DFT results

formula	space group	case	functional	remark	result
breakup of the loosely bound anionic complex CH2FCH2F⁻ into free H⁻ and neutral CH2FCHF in vacuum	-	parent molecule: 1,2-difluoroethane	ωB97M-V//ωB97X-D3(BJ)	not checked against measurements; the ion is at best metastable; a dipole-bound anion wouldn't show in this basis	ΔE of dissociation at 0 K 2.68 eV
α-cristobalite SiO2(101) surface with a single-silanol density of 4.9 nm⁻²	-	reaction O-SiMe2(NMe2)* + H → O-SiMe2(NMeCH2)* + H2 (hydrogen abstraction by a radical; following O-H* + SiMe2(NMe2)2 → O-SiMe2(NMe2)* + HNMe2; the grafted Si is bonded to one O of the surface), surface supercell of 1.63 nm²	rev-vdW-DF2//r²SCAN+rVV10	not checked against measurements	pre-reaction adsorption energy, negative when bound -0.07 eV; ΔE_rxn from the separated reactants to the separated products -0.51 eV; E(adsorbed products) − E(separated reactants), before desorption -0.55 eV; E_des of the gaseous product 0.04 eV
amorphous InGaZnO4	-	O atom (bonded to 1 Ga and 2 Zn; 3.97 Å from the defect) at an O vacancy (charge +2; the missing O was bonded to 1 Ga and 3 Zn; nearest metals Zn at 2.1 Å, Zn at 2.1 Å, Ga at 2.1 Å, Zn at 2.3 Å and Ga at 3.1 Å)	DFT (r2SCAN)	such values missed their lab check; a learned potential made the glass	¹⁷O NMR quadrupolar coupling parameter C_Q 3.87 MHz; EFG asymmetry parameter η 0.69
H2SO4-induced splitting of the Si–N bond in a water-solvated silicon nitride cluster (SiF3-N(SiH3)2)	-	associative reaction path, 1 M etchant as a preformed complex, 3 added explicit waters	PBE0-D3(BJ)/SMD//B3LYP-D4	this method missed its lab check	free energy ΔG of the fourth reaction intermediate referenced to infinitely separated reactants (adduct, 25 °C) 31.6 kJ mol⁻¹; relative Gibbs energy of transition state 5 (Si–N scission, 25 °C, separated reactants = 0) 43.6 kJ mol⁻¹; product-complex free energy at 25 °C, referenced to the free reactants -1.6 kJ mol⁻¹
rhodium aluminide	Pm-3m	Cl randomly substituted for Rh, Rh-site fraction 12%, overall site fraction 6.1/100	DFT (PBEsol)	many defects may have changed form on relaxing	RMS atomic displacement from lattice sites 0.24 angstrom; largest principal strain against the perfect crystal at equal volume (in any cell, uncertain by up to 2 points) 1.4 %
zinc-blende GaAs	F-43m	W on Ga's site, charge +1, 2 unpaired electrons, no free-carrier scattering, 1e20 defects/cm³	PBEsol (partly with r²SCAN force constants) + T-matrix and Boltzmann transport	the same calculation in r2SCAN missed its lab check on dopants that give free carriers; the defect's scattering is probably a little low; leaves out scattering by the defect's spin or reorientation	k_L (T = 300 K, boundary scattering length 20 nm) 4.74 W m⁻¹ K⁻¹; k_L (T = 300 K, boundary scattering length 100 nm) 8.82 W m⁻¹ K⁻¹; k_L (T = 300 K, boundary scattering length 1000 nm) 14.7 W m⁻¹ K⁻¹
gas-phase negative ion formation via e⁻ + ZrCl2Br2 → ZrClBr2 + Cl⁻	-	-	B2GP-PLYP-D3(BJ)//ωB97X-D3(BJ)	not checked against measurements	0 K thermochemical threshold energy 1.43 eV
an isolated pair of neutral Cr and Sn atoms	-	lowest electronic state found, head-on collision, by centre-of-mass energy	scalar-relativistic LDA	not checked against measurements	minimum interatomic separation R_min in a collision at 1 eV 1.910 angstrom; minimum interatomic separation R_min in a collision at 3 eV 1.803 angstrom; minimum interatomic separation R_min in a collision at 10 eV 1.611 angstrom; minimum interatomic separation R_min in a collision at 30 eV 1.384 angstrom; minimum interatomic separation R_min in a collision at 100 eV 1.105 angstrom; minimum interatomic separation R_min in a collision at 300 eV 0.843 angstrom
hydroxylated monoclinic ZrO2(-111) with 4.5 bridging OH nm⁻²	-	reaction Ru(dmbd)(CO)3 → Ru(dmbd)(CO)2* + CO (Ru(dmbd)(CO)3 = tricarbonyl(2,3-dimethylbutadiene)ruthenium), supercell area of 1.33 nm²	optB88-vdW//r²SCAN+rVV10	not checked against measurements	energy change of reaction from isolated reactants to adsorbed products 0.21 eV; ΔE_rxn (separated reactants → separated products) 0.36 eV; product desorption energy 0.15 eV
rutile TiO2–SnO2 with (001) superlattice ordering	-	3 and 1 cation planes in turn, stress-free, space group Imma	HSE06 on r²SCAN+rVV10 geometries	not checked against measurements	calculated band gap 3.51 eV
the gas-phase dissociation acac⁻ → CH3C(O)CHCO + CH3⁻	-	parent molecule: the neutral radical of the acetylacetonato ligand	ωB97M-V//ωB97X-D3(BJ)	not checked against measurements	ΔE of dissociation at 0 K 3.88 eV
TS1 for Si–Ge cleavage by HCl in the SiGe cluster model Si(GeH3)(OH)2-GeH3 in aqueous solution	-	3 further explicit waters, etchant at 1 mol/L, its parts already together, direct path with no adduct; at this point: Si-Cl forms and Si-Ge breaks	B3LYP-D4/C-PCM	-	interatomic distance r(Si-Ge) for the bond to the departing group 3.127 angstrom; magnitude of the imaginary frequency ν‡ 92 cm-1; incipient Si–Cl bond length 2.155 angstrom; angle of the bond being formed to the leaving-group bond 174 deg
amorphous HfO2 with 6.7 OH per nm²	-	ethanethiol adsorbed, 1.19 nm² cell, gas at 10 Pa	transition-state theory on optB88-vdW//r²SCAN+rVV10	not checked against measurements; one patch of a glass that a learned potential made	log10 θ_mol,eq (fractional, non-reactive) at 250 °C -4.0
CH3/Mo(111) adsorption system	-	-	r²SCAN+rVV10//rev-vdW-DF2	the same calculation in rev-vdW-DF2 missed its lab check on binding energies	G_ads (harmonic), 10 Pa, 200 °C -1.22 eV; G_ads (harmonic), 10 Pa, 300 °C -0.98 eV; G_ads (harmonic), 10 Pa, 400 °C -0.74 eV
amorphous ternary oxide containing indium and zinc in a mole ratio of 1 to 5	-	O atom (bonded to 1 In and 3 Zn at 1.96 to 2.22 Å), pristine structure from quench run 1	r²SCAN with semicore states	such values missed their lab check; a learned potential made the glass	¹⁷O NMR quadrupolar coupling parameter C_Q 1.33 MHz
C54 TiSi2	Fddd	with a the shortest axis and c the longest	DFT (PBEsol)	not checked against measurements	electron-phonon coupling strength λ 0.268; transport e-ph coupling strength in the a direction, λ_tr,a 0.270; electron–phonon transport coupling parameter λ_tr for current along b 0.296; transport electron-phonon coupling constant λ_tr along c 0.267; ω_ln (log-averaged phonon frequency) 30.9 meV
4H-silicon carbide	-	B interstitial (B_i), M_tot = 1 μ_B at q = 0, M_tot = 0 μ_B at q = -1	hybrid DFT (HSE06)	one charge is never the lowest (negative U); such barriers missed their lab check, and real ones can be far lower	classical electron capture barrier at charge 0 from the configuration coordinate diagram 0.00 eV; non-radiative electron-capture barrier by Marcus theory, starting from charge state 0 0.00 eV; Marcus-theory energy barrier to hole capture, initial charge -1 0.63 eV
amorphous HfO2 on amorphous InGa3Zn2O8	-	O atom (bonded to 1 Ga at 1.84 Å, 2 Zn at 2.00 to 2.05 Å and 1 In at 2.16 Å; 3.6 Å into the amorphous InGa3Zn2O8 from the interface) in a stack	HSE06 ΔSCF	atoms' shifts narrowly missed their lab check; one small model of the interface	core-level shift (CLS) of O 1s from its mean binding energy at interior sites of the amorphous InGa3Zn2O8 -0.37 eV
substitutional N at the O site in amorphous Ga2O3	-	mean of the values at the individual sites	DFT (r2SCAN)	a learned potential made the glass; not checked against measurements, and a related check on crystals missed; a single hole may be bound too weakly	defect correlation energy U_eff 0.32 eV
gaseous Cu(hfac)	-	hfac: hexafluoroacetylacetonate	ωB97X-D3(BJ)	-	electric dipole moment 3.05 D
zirconium trialuminide	I4/mmm	Al_Zr–V_Zr defect complex, D0₂₃ structure	DFT (r2SCAN)	not checked against measurements; a lower path may exist; an unusually large prefactor, for which the harmonic approximation is untested	Vineyard attempt frequency along c 2800 THz
free pair of neutral xenon and lanthanum atoms	-	lowest electronic state found, interaction energy divided by the bare nuclear Coulomb repulsion	scalar-relativistic r²SCAN	not checked against measurements	φ(r = 0.8 Å) 0.0145; φ(r = 0.9 Å) 0.0106; φ(r = 1 Å) 0.00781; φ(r = 1.1 Å) 0.00594
gold	-	substitutional Mo (Mo_Au)	DFT (r2SCAN)	the same calculation in PBEsol missed its lab check	one third of the trace of the isotropic elastic dipole tensor, Tr(P)/3 (positive if the defect expands the lattice) 0.3 eV
CH4(ads) → CH3(ads) + H(ads) on HfN(100) with mixed Hf/N termination	-	-	rev-vdW-DF2	this method missed its lab check	E_a,app (from the gas-phase reactant) 1.11 eV
Ru (0001), bare	-	reaction HfI4 → HfI3* + I* at a full inhibitor layer of acetic acid (bound by AcOH → C2H3O2* + ½ H2; 7.6 per nm²), less one molecule per cell,, surface cell area 1.57 nm², p = 10 Pa	transition-state theory on r²SCAN+rVV10	not checked against measurements; from a constrained structure, not a true saddle; the top may be a constrained point on the way into the layer; with estimated vibrations	Arrhenius activation energy E_a with the adsorbed state as initial state, T = 250 °C 0.46 eV; log10 of the forward prefactor in s⁻¹ at 250 °C, with the adsorbed state as the initial state 13.4; log10(k/s⁻¹) from the adsorbed state at 250 °C 8.9; log10 of the rate constant of the reverse reaction in s⁻¹ at 250 °C -8.3; log10 of the reactive sticking coefficient at 250 °C -5.5
otherwise H-passivated Si(111) surface	-	reaction SiH3CH3(g) → SiH2CH3* + H* (dissociative adsorption) at two neighbouring top atoms (bare Si and bare Si), surface supercell of 1.15 nm²	transition-state theory on HSE06-D3(BJ)//r²SCAN+rVV10	r2SCAN+rVV10 missed its lab check on barriers	log10 of the gas-surface reaction rate in s⁻¹ per free site at a reactant gas pressure of 1 Torr and 400 °C 3.3; log10 of the gas-surface reaction rate in s⁻¹ per free site at a reactant gas pressure of 1 Torr and 600 °C 3.0; log10 of the gas-surface reaction rate in s⁻¹ per free site at a reactant gas pressure of 1 Torr and 800 °C 2.9; log10 of the gas-surface reaction rate in s⁻¹ per free site at a reactant gas pressure of 1 Torr and 1000 °C 2.9; base-10 logarithm of the rate constant (s⁻¹) at 400 °C, with the adsorbed state as the initial state 10.7; base-10 logarithm of the rate constant (s⁻¹) at 600 °C, with the adsorbed state as the initial state 11.0
the gas-phase dissociative ionization e⁻ + Sn(SiH3) → Sn⁺ + SiH3 + 2 e⁻	-	-	CCSD(T)//ωB97X-D3(BJ)	not checked against measurements	0 K thermochemical threshold energy 9.25 eV
gas-phase reaction Al(CH3CH(CH3)O)(CH3)2 + cyclo[OSiH2OSiH2OSiH2] → Al(OSiH2OSiH2OSiH2OCH(CH3)2)(CH3)2	-	second reactant: a molecular model of a siloxane ring of three Si; surface modeled: silica	ωB97M-V//ωB97X-D3(BJ)	not checked against measurements	enthalpy of the singlet transition state for step 2 of 2 relative to the separated reactants at 298 K -86.4 kJ mol⁻¹
uncovered Ti(0001) surface	-	etch step Cl2(g) → 2 Cl (each on 3 Ti) (Cl2 breaking its Cl-Cl bond), cell area 1.19 nm²	r²SCAN+rVV10	not checked against measurements; no saddle was found; r2SCAN+rVV10's magnetism here may be an artefact	energy barrier from the start of the reaction path 0.00 eV
W (110), bare	-	H2 adsorbed on a full inhibitor layer of aniline (bound by aniline → C6H6N* + ½ H2; 2.0 per nm²), supercell area of 1.48 nm²	optB88-vdW//r²SCAN+rVV10	r2SCAN+rVV10 missed its lab check on layers' densities and losses; includes a rearrangement of the surface; the adsorbed molecule has a nearly broken bond	adsorption energy of the intact molecule, negative when bound -0.19 eV
originally bare (0001) face of alpha-Al2O3 after uptake of 0.7 HBr molecules per square nanometer	-	cell area 1.37 nm²	r²SCAN+rVV10	from a provisional projection	mean H-O ICOHP for added hydrogen bonded to 1 O -9.02 eV; mean BO(H–O) by ICOBI, added H bonded to 1 O 0.76
magnesium oxide	-	Mg vacancy (V_Mg), most stable geometry for each charge state	HSEsol	not checked against measurements	(0/-) thermodynamic transition level above the valence band edge 0.70 eV; pressure coefficient of the energy separation from the VBM up to the (0/-1) level 4 meV/GPa; pressure coefficient of the depth of the (0/-1) charge transition level below the conduction band edge 60 meV/GPa